First-principles data

- ScY3La4Se8 in R-3m: r2SCAN+rVV10 formation energy -2.12 eV/atom
- Y2MnPt9 in P4/mmm: DFT (r2SCAN) mean Bader basin volume (Y) 12.0 Å³, mean Bader basin volume (Mn) 9.8 Å³, mean Bader basin volume (Pt) 18.2 Å³
- Sr3Sn2S7 in Pbam: r2SCAN shifted to the HSE06 gap refractive index at 589 nm (along a) 2.75, refractive index at 589 nm (along b) 2.66, refractive index at 589 nm (along c) 2.56
- Zr3NiIrAuZn3 in P-6: DFT (r2SCAN) resistivity times mean free path along worst axis 28.9 ×10⁻¹⁶ Ω m²
- Ga2YSi in P4/mmm: DFT (r2SCAN) field gradient Vzz (Si) 5.61 ×10²¹ V/m², field gradient's asymmetry (Si) 0.00
- MoAs4 in C2/c: DFT (r2SCAN) nearest neighbours (As–As) 2.43 Å, nearest neighbours (Mo–As) 2.48 Å
- Pd2La in Cmcm: DFT (r2SCAN) absorption of a small sphere in water (400 to 700 nm) 13 μm²/μm³, absorption of a small sphere in water (700 to 1350 nm) 7.1 μm²/μm³
- Ba8Sb5S in I-4: r2SCAN+rVV10 electrons per atom (filled shells, Ba 5p) 6.0, band centre from the Fermi level (filled shells, Ba 5p) -13.25 eV, electrons per atom (filled shells, Sb 5s) 1.8, band centre from the Fermi level (filled shells, Sb 5s) -7.63 eV, electrons per atom (filled shells, Sb 5p) 4.9, band centre from the Fermi level (filled shells, Sb 5p) -0.79 eV
- RbAsPo2 in R-3m: r2SCAN+rVV10 shifted to the HSE06 gap refractive index at 589 nm (across c) 4.72, refractive index at 589 nm (along c) 4.95
- MnCe3Na4Se8 in R-3m: r2SCAN+rVV10 spin polarisation of current 100 %
- NaMgNpBr6 in P-31c: r2SCAN+U electrons per atom (filled shells, Np 6d) 1.7, electrons per atom (filled shells, Np 5f) 4.2, band centre from the valence band top (filled shells, Np 5f) -0.32 eV, electrons per atom (filled shells, Br 4p) 5.5, band centre from the valence band top (filled shells, Br 4p) -2.45 eV
- C2H3CuN4 in P21/c: r2SCAN+rVV10 hole density of states mass 6.9 m_e, effective density of valence states at 300 K 4.5e+20 per cm³, distance to the next valence band 0.10 eV